Calculated properties

Compound; Space group; Method; Transverse speed of sound in a polycrystal [km/s]; Elastic Debye temperature [K]
Na2SeS; P63mc; LDA; 2.196; 260.5